DFT results

According to r2SCAN, a neutral Se-on-Te antisite (6-fold site) in triclinic ordered Sb₂Se₁.₅Te₁.₅ (P1̄) (30-atom cell, from the pure elements) has a formation energy E_f of -0.3 eV.

According to PBE, neutral interstitial Mg in tetragonal MgO (P4₂/mnm) (32-atom cell, Mg-rich) (remark: doubtful: it includes the strain energy of another functional's geometry) has a formation energy E_f of 2.7 eV.

At the LDA level, a neutral O vacancy (site 1 of 4) in monoclinic ordered Hf₀.₅Zr₀.₅O₂ (Pc) (24-atom cell, from the pure elements) shows a formation energy E_f of 6.9 eV.

At the MACE-MPA-0 (machine-learned potential) level, a neutral C vacancy (next to 4 Ge) in trigonal ordered Ge₀.₅Si₀.₅C (P3m1) (under -1% of biaxial strain in the (0001) plane, 32-atom cell, from the pure elements) shows a formation energy E_f of 1.1 eV.

According to r2SCAN, a neutral Ga vacancy (6-fold site) in triclinic Ru₃Ga₄ (P1̄) (35-atom cell, Ga-rich) (remark: doubtful: it includes the strain energy of another functional's geometry) has a formation energy E_f of 1.8 eV.

According to PET-OMat-S (machine-learned potential), a neutral Si vacancy (site 1 of 2) in Ge2Si (Pmn21) (24-atom cell, Ge-rich) has a formation energy E_f of 2.5 eV.

According to PET-OMat-S (machine-learned potential), a neutral Mo vacancy in monoclinic ordered W₀.₅Mo₀.₅Te₂ (P2₁/m) (24-atom cell, from the pure elements) (remark: doubtful: it includes the strain energy of another functional's geometry) has a formation energy E_f of 2.0 eV.

According to r2SCAN, a neutral Te vacancy in ZnTe (F-43m) (32-atom cell, Te-rich) has a formation energy E_f of 3.5 eV.

According to PET-MAD-S 1.6 (machine-learned potential), the neutral H interstitial in R8 Ge (under +1% of biaxial strain in the (0001) plane, 32-atom cell, from the pure elements) has a formation energy E_f of 0.4 eV.

At the PBEsol level, a neutral S vacancy (6-fold site) in rhombohedral AgCrS₂ (R3m) (28-atom cell, from the pure elements) shows a formation energy E_f of 2.1 eV.

According to PBE, a neutral Sb vacancy (next to 4 In) in triclinic In₄Al₂As₃Sb₃ (P1) (24-atom cell, from the pure elements) (remark: doubtful: it includes the strain energy of another functional's geometry) has a formation energy E_f of 1.2 eV.

At the RPBE level, a neutral Li-on-As antisite in LiMnAs (P4/nmm) (24-atom cell, from the pure elements) (remark: doubtful: it includes the strain energy of another functional's geometry) shows a formation energy E_f of 2.7 eV.